With RPBE + transition-state theory with r²SCAN vibrations, we obtain for Al_Sc–V_Sc defect complex in intermetallic Al3Sc in Pm-3m, #221 (remark: the same calculation in r2SCAN missed its lab check on diffusion in compounds) a log10 D_d (D_d in cm²/s, diffusivity of the defect itself, T = 300 °C) of -26.8.

Calculations on the Al_i defect in intermetallic Ru2Al3 in I4/mmm, #139 with RPBE + transition-state theory with r²SCAN vibrations (remark: the same calculation in r2SCAN missed its lab check on diffusion in compounds; a lower path may exist; uses lower magnetic states in which it wasn't relaxed) yield a log10 of the defect diffusion coefficient along the c axis in cm²/s at 300 °C of -16.9.

Calculations on substitutional Si on the V sublattice paired with a single V vacancy in VSi2 (vanadium silicide) in P6_222, #180 with PBEsol + transition-state theory with r²SCAN vibrations (remark: the same calculation in r2SCAN missed its lab check on diffusion in compounds; a lower path may exist) yield a log₁₀(D_d / cm² s⁻¹) of the defect itself at 300 °C, perpendicular to the c axis of -41.3.

With r²SCAN + transition-state theory with r²SCAN vibrations, we obtain for Au_Al–V_Al defect complex in intermetallic AuAl in P2_1/m, #11 (beta = 92°) (remark: this method missed its lab check on diffusion in compounds; a lower path may exist) a log D_defect (D in cm²/s, base 10) at 300 °C across (001) of -10.1.

With r²SCAN + transition-state theory with r²SCAN vibrations, we obtain for a single titanium atom adsorbed on the Si-terminated (111) facet of TiSi2 in the C54 phase (top atoms shifted to the lowest form found in the cut's own cell, with a the shortest axis and c the longest) (remark: this method missed its lab check on pure metals' adatoms; a lower path may exist; the path runs obliquely to this direction) a log10 D of the defect itself, not weighted by its concentration, in cm²/s at 300 °C across [-110] of -15.7, a lg(δD) for surface mass transport, δD in cm³/s, T = 100 °C, across [-110], stoichiometric crystal of -41.8, a lg(δD) for surface mass transport, δD in cm³/s, T = 300 °C, across [-110], stoichiometric crystal of -30.9 and a lg(δD) for surface mass transport, δD in cm³/s, T = 400 °C, across [-110], stoichiometric crystal of -27.8.

Calculations on Al_ad on Al/Li-terminated L1_2-Al3Li(110) (topmost atoms moved to the most favorable positions found, as-cut periodicity retained) with r²SCAN + transition-state theory with r²SCAN vibrations (remark: this method missed its lab check on pure metals' adatoms; its lowest form is Al on Li's site plus Li adatom; this form of the face wouldn't be stable in equilibrium) yield a log10 D of the defect itself, not weighted by its concentration, in cm²/s at 300 °C across [001] of -6.2, a lg(δD) for surface mass transport, δD in cm³/s, T = 100 °C, across [001], stoichiometric crystal of -22.1, a lg(δD) for surface mass transport, δD in cm³/s, T = 300 °C, across [001], stoichiometric crystal of -17.5 and a lg(δD) for surface mass transport, δD in cm³/s, T = 400 °C, across [001], stoichiometric crystal of -16.2.

With RPBE + transition-state theory with r²SCAN vibrations, we obtain for a vacant Si site on the Si-terminated (10-10) facet of NbSi2 in the C40 structure (topmost atoms moved to the most favorable positions found, as-cut periodicity retained) (remark: the same calculation in r2SCAN missed its lab check on pure metals' adatoms) a log10 of the defect diffusion coefficient along [010] in cm²/s at 300 °C of -9.7, a common logarithm of the surface mass-transport product δD (cm³/s) for diffusion along [010] in stoichiometric material at 100 °C of -26.4, a common logarithm of the surface mass-transport product δD (cm³/s) for diffusion along [010] in stoichiometric material at 300 °C of -20.7 and a common logarithm of the surface mass-transport product δD (cm³/s) for diffusion along [010] in stoichiometric material at 400 °C of -19.1.

With PBEsol + transition-state theory with r²SCAN vibrations, we obtain for interstitial Si in Zr2Si in I4/mcm (remark: the same calculation in r2SCAN missed its lab check on diffusion in compounds; a lower path may exist) a log₁₀(D_d / cm² s⁻¹) of the defect itself at 300 °C, perpendicular to the c axis of -14.0.

With RPBE + transition-state theory with r²SCAN vibrations, we obtain for the Al vacancy on Al-terminated D513 Cu2Al3(0001) (ideal truncation of the bulk crystal) (remark: the same calculation in r2SCAN missed its lab check on pure metals' adatoms; another, rearranged cut of this plane is lower; this ideal face wouldn't be stable in equilibrium) a log10[D_defect (cm²/s)] at T = 300 °C of -6.8, a log10 of the surface-layer thickness–diffusivity product for mass transport (δD, cm^3 s^-1), 100 °C, at exact stoichiometry of -31.7, a log10 of the surface-layer thickness–diffusivity product for mass transport (δD, cm^3 s^-1), 300 °C, at exact stoichiometry of -23.6 and a log10 of the surface-layer thickness–diffusivity product for mass transport (δD, cm^3 s^-1), 400 °C, at exact stoichiometry of -21.4.

Calculations on the zirconium vacancy defect at the (010)-oriented surface of CrB-type ZrSi terminated by silicon atoms (lowest-energy termination, no surface reconstruction) with PBEsol + transition-state theory with r²SCAN vibrations (remark: the same calculation in r2SCAN missed its lab check on pure metals' adatoms) yield a log10 of the defect diffusion coefficient along [001] in cm²/s at 300 °C of -25.3, a common logarithm of the surface mass-transport product δD (cm³/s) for diffusion along [001] in stoichiometric material at 100 °C of -71.5, a common logarithm of the surface mass-transport product δD (cm³/s) for diffusion along [001] in stoichiometric material at 300 °C of -49.2 and a common logarithm of the surface mass-transport product δD (cm³/s) for diffusion along [001] in stoichiometric material at 400 °C of -43.1.

Calculations on Si_Mo–V_Mo defect complex in Mo3Si (molybdenum silicide) in Pm-3n, #223 with r²SCAN + transition-state theory with r²SCAN vibrations (remark: this method missed its lab check on diffusion in compounds) yield a log10 D_d (D_d in cm²/s, diffusivity of the defect itself, T = 300 °C) of -17.6.

With PBEsol + transition-state theory with r²SCAN vibrations, we obtain for V_Hf-V_Al divacancy in intermetallic HfAl in Cmcm, #63 (remark: the same calculation in r2SCAN missed its lab check on diffusion in compounds; a lower path may exist) a log10 of the defect diffusion coefficient along the c axis in cm²/s at 300 °C of -8.0.

With RPBE + transition-state theory with r²SCAN vibrations, we obtain for the aluminum vacancy on a D022-structured Al3Nb surface with (001) orientation and an outermost Al layer (lowest-energy termination, no surface reconstruction) (remark: the same calculation in r2SCAN missed its lab check on pure metals' adatoms; this ideal face wouldn't be stable in equilibrium) a log10[D_defect (cm²/s)] at T = 300 °C of -5.8.

Calculations on the homoepitaxial Cu adatom on fcc Cu(111) (ideal truncation of the bulk crystal) with r²SCAN + transition-state theory with r²SCAN vibrations (remark: this method missed its lab check; the barrier is too low for transition-state theory) yield a log10[D_defect (cm²/s)] at T = 300 °C of -4.0, a log10 of the surface-layer thickness times mass-transport surface diffusivity, δD_s, in cm³/s at 100 °C of -22.7, a log10 of the surface-layer thickness times mass-transport surface diffusivity, δD_s, in cm³/s at 300 °C of -18.3 and a log10 of the surface-layer thickness times mass-transport surface diffusivity, δD_s, in cm³/s at 400 °C of -17.1.

Calculations on Al_Mo–V_Mo defect complex in intermetallic Al8Mo3 in C2/m, #12 (beta = 101°) with PBEsol + transition-state theory with r²SCAN vibrations (remark: the same calculation in r2SCAN missed its lab check on diffusion in compounds; a lower path may exist; an unusually large prefactor, for which the harmonic approximation is untested) yield a lg D of the migrating defect in the [100] direction (a axis), D in cm² s⁻¹, 300 °C of -45.3.

Calculations on the Al vacancy on Al/Pt-terminated fluorite PtAl2(110) (ideal cut) with RPBE + transition-state theory with r²SCAN vibrations (remark: the same calculation in r2SCAN missed its lab check on pure metals' adatoms; this ideal face wouldn't be stable in equilibrium) yield a log10 of the defect diffusion coefficient along [-110] in cm²/s at 300 °C of -9.0, a common logarithm of the surface mass-transport product δD (cm³/s) for diffusion along [-110] in stoichiometric material at 100 °C of -31.1, a common logarithm of the surface mass-transport product δD (cm³/s) for diffusion along [-110] in stoichiometric material at 300 °C of -23.6 and a common logarithm of the surface mass-transport product δD (cm³/s) for diffusion along [-110] in stoichiometric material at 400 °C of -21.6.

With PBEsol + transition-state theory with r²SCAN vibrations, we obtain for interstitial Al in Al3Zr in I4/mmm (D023 structure) (remark: the same calculation in r2SCAN missed its lab check on diffusion in compounds) a log₁₀(D_d / cm² s⁻¹) of the defect itself at 300 °C, perpendicular to the c axis of -8.0.

With PBEsol + transition-state theory with r²SCAN vibrations, we obtain for the Hf_i defect in HfSi (hafnium silicide) in Pnma, #62 (remark: the same calculation in r2SCAN missed its lab check on diffusion in compounds; its lowest form is Hf on Si's site plus Si interstitial; a lower path may exist) a log10 D_d ∥ b (defect diffusivity in cm²/s, T = 300 °C) of -16.7.

With RPBE + transition-state theory with r²SCAN vibrations, we obtain for the Ni vacancy on Ni-terminated δ-Ni2Si(100) (lowest-energy termination, no surface reconstruction) (remark: the same calculation in r2SCAN missed its lab check on pure metals' adatoms) a log10 of the defect diffusion coefficient along [010] in cm²/s at 300 °C of -10.0, a common logarithm of the surface mass-transport product δD (cm³/s) for diffusion along [010] in stoichiometric material at 100 °C of -25.3, a common logarithm of the surface mass-transport product δD (cm³/s) for diffusion along [010] in stoichiometric material at 300 °C of -20.1 and a common logarithm of the surface mass-transport product δD (cm³/s) for diffusion along [010] in stoichiometric material at 400 °C of -18.7.

Calculations on a single aluminum adatom on the aluminum/nickel-terminated (211) face of CsCl-structured NiAl (ideal truncation of the bulk crystal) with RPBE + transition-state theory with r²SCAN vibrations (remark: the same calculation in r2SCAN missed its lab check on pure metals' adatoms) yield a log10 of the defect diffusion coefficient along [01-1] in cm²/s at 300 °C of -11.3, a common logarithm of the surface mass-transport product δD (cm³/s) for diffusion along [01-1] in stoichiometric material at 100 °C of -28.7, a common logarithm of the surface mass-transport product δD (cm³/s) for diffusion along [01-1] in stoichiometric material at 300 °C of -21.8 and a common logarithm of the surface mass-transport product δD (cm³/s) for diffusion along [01-1] in stoichiometric material at 400 °C of -19.9.

With RPBE + transition-state theory with r²SCAN vibrations, we obtain for Al on Cu's site paired with one Cu vacancy in Cu3Al in Pmmn (with the a axis shorter than b) (remark: the same calculation in r2SCAN missed its lab check on diffusion in compounds; a lower path may exist) a log10 D_d ∥ b (defect diffusivity in cm²/s, T = 300 °C) of -8.8.

Calculations on Pd-Si divacancy in Pd2Si in P-62m with r²SCAN + transition-state theory with r²SCAN vibrations (remark: this method missed its lab check on diffusion in compounds; the vibrations may not be converged with the k-points; a lower path may exist; may depend on the cell's size; the crystal distorts easily, so it may depend on the cell; may be far off, as the crystal is nearly unstable; an unusually small prefactor, for which the harmonic approximation is untested) yield a log10 of the defect diffusion coefficient along the c axis in cm²/s at 300 °C of -8.5.

With RPBE + transition-state theory with r²SCAN vibrations, we obtain for V_Rh-V_Si divacancy in RhSi (rhodium silicide) in Pnma, #62 (remark: the same calculation in r2SCAN missed its lab check on diffusion in compounds; a lower path may exist) a log10 D_d ∥ b (defect diffusivity in cm²/s, T = 300 °C) of -13.4.

Calculations on interstitial Ti in Al3Ti in I4/mmm (D022 structure) with r²SCAN + transition-state theory with r²SCAN vibrations (remark: this method missed its lab check on diffusion in compounds; its lowest form is Ti on Al's site plus Al interstitial; uses lower magnetic states in which it wasn't relaxed) yield a log10 of the defect diffusion coefficient along the c axis in cm²/s at 300 °C of -19.2.

With PBEsol + transition-state theory with r²SCAN vibrations, we obtain for the Cu adatom on the mixed Al–Cu termination of C2/m CuAl(100) (ideal truncation of the bulk, most favorable termination, lattice angle β = 125°) (remark: the same calculation in r2SCAN missed its lab check on pure metals' adatoms; a lower form of the defect may exist; this ideal face wouldn't be stable in equilibrium) a log10 of the defect diffusion coefficient along [0-10] in cm²/s at 300 °C of -5.5, a common logarithm of the surface mass-transport product δD (cm³/s) for diffusion along [0-10] in stoichiometric material at 100 °C of -25.2, a common logarithm of the surface mass-transport product δD (cm³/s) for diffusion along [0-10] in stoichiometric material at 300 °C of -20.1 and a common logarithm of the surface mass-transport product δD (cm³/s) for diffusion along [0-10] in stoichiometric material at 400 °C of -18.7.

With RPBE + transition-state theory with r²SCAN vibrations, we obtain for the Al_i defect in intermetallic Al3Ir in P6_3/mmc, #194 (remark: the same calculation in r2SCAN missed its lab check on diffusion in compounds; may depend on the cell's size; may not be converged with the cell's size; the crystal distorts easily, so it may depend on the cell) a log₁₀(D_d / cm² s⁻¹) of the defect itself at 300 °C, perpendicular to the c axis of -9.9.

Calculations on the V_Ni defect in intermetallic Al3Ni in Pnma, #62 with r²SCAN + transition-state theory with r²SCAN vibrations (remark: this method missed its lab check on diffusion in compounds; a lower path may exist) yield a log10 of the defect diffusion coefficient along the c axis in cm²/s at 300 °C of -24.0.

Calculations on the Al vacancy on Al/Y-terminated D019 Al3Y(0001) (ideal cut) with RPBE + transition-state theory with r²SCAN vibrations (remark: the same calculation in r2SCAN missed its lab check on pure metals' adatoms; this ideal face wouldn't be stable in equilibrium) yield a log10[D_defect (cm²/s)] at T = 300 °C of -8.0, a log10 of the surface-layer thickness–diffusivity product for mass transport (δD, cm^3 s^-1), 100 °C, at exact stoichiometry of -25.2, a log10 of the surface-layer thickness–diffusivity product for mass transport (δD, cm^3 s^-1), 300 °C, at exact stoichiometry of -19.6 and a log10 of the surface-layer thickness–diffusivity product for mass transport (δD, cm^3 s^-1), 400 °C, at exact stoichiometry of -18.1.

With RPBE + transition-state theory with r²SCAN vibrations, we obtain for the titanium vacancy on the Si/Ti-terminated (001) face of TiSi in the FeB structure (lowest-energy termination, no surface reconstruction) (remark: the same calculation in r2SCAN missed its lab check on pure metals' adatoms; a lower path may exist; uses lower magnetic states in which it wasn't relaxed; this ideal face wouldn't be stable in equilibrium) a log10 D of the defect itself, not weighted by its concentration, in cm²/s at 300 °C across [010] of -22.7, a lg(δD) for surface mass transport, δD in cm³/s, T = 100 °C, across [010], stoichiometric crystal of -52.8, a lg(δD) for surface mass transport, δD in cm³/s, T = 300 °C, across [010], stoichiometric crystal of -36.6 and a lg(δD) for surface mass transport, δD in cm³/s, T = 400 °C, across [010], stoichiometric crystal of -32.1.

With r²SCAN + transition-state theory with r²SCAN vibrations, we obtain for the Si monovacancy on the Si termination of MnP-type NiSi(101) (topmost atoms moved to the most favorable positions found, as-cut periodicity retained) (remark: this method missed its lab check on pure metals' adatoms; a lower path may exist; this form of the face wouldn't be stable in equilibrium) a log10 D of the defect itself, not weighted by its concentration, in cm²/s at 300 °C across [010] of -16.8, a lg(δD) for surface mass transport, δD in cm³/s, T = 100 °C, across [010], stoichiometric crystal of -42.7, a lg(δD) for surface mass transport, δD in cm³/s, T = 300 °C, across [010], stoichiometric crystal of -31.6 and a lg(δD) for surface mass transport, δD in cm³/s, T = 400 °C, across [010], stoichiometric crystal of -28.5.

Calculations on a single Pt adatom on the Si-terminated I4/mmm Pt2Si(110) surface (lowest-energy termination, no surface reconstruction) with PBEsol + transition-state theory with r²SCAN vibrations (remark: the same calculation in r2SCAN missed its lab check on pure metals' adatoms) yield a log10 D of the defect itself, not weighted by its concentration, in cm²/s at 300 °C across [-110] of -5.8, a lg(δD) for surface mass transport, δD in cm³/s, T = 100 °C, across [-110], stoichiometric crystal of -25.2, a lg(δD) for surface mass transport, δD in cm³/s, T = 300 °C, across [-110], stoichiometric crystal of -19.9 and a lg(δD) for surface mass transport, δD in cm³/s, T = 400 °C, across [-110], stoichiometric crystal of -18.4.

Calculations on the Si_i defect in YSi (yttrium silicide) in Cmcm, #63 with PBEsol + transition-state theory with r²SCAN vibrations (remark: the same calculation in r2SCAN missed its lab check on diffusion in compounds; a lower path may exist) yield a log10 D_d ∥ b (defect diffusivity in cm²/s, T = 300 °C) of -12.7.